{"formula": "NbNi2Te2Se", "sg": "P2_1/m", "case": "two-dimensional crystal, 1 layer", "xc": "HSE03+SOC", "DOS within ~0.2 eV of E_F [states/eV per atom]": 0.233}
{"formula": "Fe5Pt", "sg": "R-3m", "case": "(11-20) surface, 3.9 Å film", "xc": "DFT-HSE06", "remark": "not the ground state", "DOS within ~0.2 eV of E_F [states/eV per atom]": 0.274, "maximum atom-resolved spin moment [Bohr magnetons]": 3.442}